Simulation summary

Within PBEsol on HSE06 geometries, a defect pair of an oxygen vacancy and titanium incorporated on the zirconium sublattice (V_{O}–Ti_{Zr}) in m-ZrO2 (charge +1, spin 1/2, on the O site with 3 Zr at a mean 2.09 Å, about C1 symmetry, nucleus: Ti with 6 O at 1.95 to 2.33 Å, part of the defect and with the most spin) (remark: transition-metal guests' couplings missed their lab check; the orbital term is left out, and may be large) is found to have an axial component of the ⁴⁷Ti hyperfine tensor, (A∥ − a_iso)/2 of 12.3 MHz. Within PBEsol on HSE06 geometries, a defect pair of titanium incorporated on the silicon sublattice and arsenic incorporated on the silicon sublattice (Ti_{Si}–As_{Si}) in 4H-SiC (space group No. 186) (4H polytype, charge 0, spin 1/2, on the hexagonal site of Si and the quasi-cubic site of Si, about Cs symmetry, nucleus: Ti with 4 C at 2.01 to 2.13 Å, part of the defect and with the most spin) (remark: transition-metal guests' couplings missed their lab check; the orbital term is left out, and may be large) is found to have an axial component of the ⁴⁷Ti hyperfine tensor, (A∥ − a_iso)/2 of 8.92 MHz.